Calculated properties

crystal; symmetry; case; method; result
CrPt₂Pd; P4/mmm; -; GGA-PBEsol; "lattice constant a 3.853 Å; lattice constant c 3.846 Å"
Cs₂MoBr₆; Fm3̄m; indium substituting for molybdenum (In(Mo)), on 1 of 4 sublattice sites; r²SCAN; "lattice constant a 10.86 Å; mean distance from the doped site to its 6 nearest neighbours 2.705 Å; change in volume per atom 1.262 %"
Mo5RuAgAl; Pmm2; -; r²SCAN; "lattice constant a 4.933 Å; lattice constant b 4.976 Å; lattice constant c 4.976 Å"
SrCoSeO₆; P312; -; r²SCAN; "lattice constant a 4.847 Å; lattice constant c 5.440 Å"
β-magnesium molybdate; -; palladium substituting for molybdenum (Pd(Mo)) (site 2 of 2), on 1 of 4 sublattice sites; HSE; "lattice constant a 10.10 Å; lattice constant b 9.392 Å; lattice constant c 7.001 Å; mean distance from the doped site to its 4 nearest neighbours 1.800 Å; change in volume per atom -0.772 %"
RhSn₄; Ccce; -; r²SCAN; "lattice constant a 6.321 Å; lattice constant b 11.75 Å; lattice constant c 6.274 Å; density 8.234 g/cm³; mean distance to the nearest neighbour 2.752 Å; shortest distance between two atoms 2.752 Å"
β-Sr2SiO4; P21/c; Mg substituting for Si, 1 in 4; HSE; "lattice constant a 5.757 Å; lattice constant b 7.230 Å; lattice constant c 10.96 Å; mean distance from the doped site to its 4 nearest neighbours 1.909 Å; change in volume per atom 3.955 %"
Mg₃Cd₄S₆Se; Cm; chlorine substituting for sulfur (Cl(S)) (site 2 of 6), on 1 of 12 sublattice sites; r²SCAN; "lattice constant a 13.78 Å; lattice constant b 4.158 Å; lattice constant c 12.37 Å; mean distance from the doped site to its 4 nearest neighbours 2.715 Å; change in volume per atom 2.350 %"
Al₆N₃P₂As; Pm; -; r²SCAN; "lattice constant a 6.082 Å; lattice constant b 3.483 Å; lattice constant c 8.472 Å"
Ta₅W₂; R3̄m; -; r²SCAN; "lattice constant a 4.631 Å; lattice constant c 19.60 Å"
BaZrO₃ (barium zirconate); I4/mcm; platinum substituting for zirconium (Pt(Zr)), on 1 of 8 sublattice sites; GGA-PBEsol; "lattice constant a 5.868 Å; lattice constant c 8.325 Å; mean distance from the doped site to its 6 nearest neighbours 2.035 Å; change in volume per atom -1.654 %"
Sr₂SnO₄ (strontium orthostannate); Cmce; vanadium substituting for strontium, doped with 8.33% vanadium; HSE; "lattice constant a 5.730 Å; lattice constant b 12.48 Å; lattice constant c 5.779 Å; mean distance from the doped site to its 8 nearest neighbours 2.645 Å; change in volume per atom -0.325 %"